Calculated properties

At the PBEsol level, tetragonal Ba2Fe2OSe2Cl2 in I4/mmm shows a lowest optical phonon at the zone centre (negative if imaginary) of 57.60 cm⁻¹.